Calculated properties

Crystal, Space group, Theory, Result
Sr8Sb4OF2, I4/mmm, r2SCAN+rVV10, effective hole mass parallel to the ab plane 0.34 m0; hole mass parallel to the c-axis 26 m0
Li3PmTm2Te6, C2/m, r2SCAN+rVV10, m_h* (⊥ ab plane) 0.31 m0; hole effective mass along the b axis 1.0 m0; effective hole mass parallel to a 1.0 m0
C12H13N3O6, P21, r2SCAN+rVV10, effective hole mass parallel to a 4.3 m0; hole effective mass along the b axis 12 m0
Ce4RuAt5, C2/m, r2SCAN+rVV10, hole effective mass along the b axis 0.98 m0; hole mass parallel to the c-axis 3.5 m0; hole effective mass perpendicular to the bc plane 6.1 m0
C22H32S4, P-1, r2SCAN+rVV10, m* of holes at 5° from the normal to (100) 0.74 m0; m_h* (5° from b) 6.1 m0
C22H28Br2N4O2PdS2, P-1, r2SCAN+rVV10, hole eff. mass (2° from c) 2.9 m0
Ba4As2O, P21/m, r2SCAN+rVV10, hole eff. mass (2° from c) 0.24 m0; hole effective mass along the b axis 1.2 m0; m* of holes at 2° from the normal to (100) 5.9 m0
CsGaO2, Cmce, DFT-r2SCAN, hole mass parallel to the c-axis 3.6 m0; hole effective mass along the b axis 5.5 m0; effective hole mass parallel to a 5.8 m0
K2Sr(SeO4)2, R-3m, DFT-r2SCAN, effective hole mass parallel to the ab plane 3.6 m0; hole mass parallel to the c-axis 35 m0
LiVSeS, P63mc, DFT-r2SCAN, effective hole mass parallel to the ab plane 1.8 m0; hole mass parallel to the c-axis 20 m0
Co2Te3O7(SeO3), Pnma, r2SCAN+U, effective hole mass parallel to a 3.1 m0; hole effective mass along the b axis 5.6 m0; hole mass parallel to the c-axis 9.5 m0
Na2ScCl5, Cmcm, r2SCAN+rVV10, hole mass parallel to the c-axis 1.5 m0; hole effective mass along the b axis 3.0 m0; effective hole mass parallel to a 19 m0
FrNa5As2, Immm, r2SCAN+rVV10, effective hole mass parallel to a 0.53 m0; hole effective mass along the b axis 1.6 m0; hole mass parallel to the c-axis 11 m0
Cd3Se2S, Cc, r2SCAN+rVV10, effective mass of holes at 3° to the ab-plane normal 0.63 m0; hole effective mass at 3° from the a axis 0.92 m0; hole effective mass along the b axis 0.97 m0
SrYMnSe4, P21/m, r2SCAN+rVV10, hole effective mass along the b axis 0.12 m0; m* of holes at 22° from the normal to (100) 7.0 m0; hole mass 10° off [10−1] 27 m0
Cs2CeScSe4, P-3m1, r2SCAN+rVV10, effective hole mass parallel to the ab plane 18 m0